Calculated properties

According to PBE, BaPtTe (P6_3mc, hexagonal) has an enthalpy of formation of -1.03 eV/atom.

At the r2SCAN level, Fe3Cr3O8 (R-3m, rhombohedral) shows an enthalpy of formation of -2.01 eV/atom.

At the r2SCAN level, RbSn (P4_2/nmc, tetragonal) shows an enthalpy of formation of -0.36 eV/atom.

At the PBE level, NaGd2F7 (P2_1, monoclinic) shows an enthalpy of formation of -3.79 eV/atom.

According to r2SCAN, Cs2Cd3Pb (P6_3/mmc, hexagonal) has an enthalpy of formation of -0.10 eV/atom.

According to r2SCAN+rVV10, MgV2Te2Se (Ama2, orthorhombic) has an enthalpy of formation of -0.86 eV/atom.

At the r2SCAN level, CaSbO2Cl (P2_1/m, monoclinic) shows an enthalpy of formation of -2.29 eV/atom.

According to HSE06, K2NiF4-type Sr2VO4 has an enthalpy of formation of -2.87 eV/atom.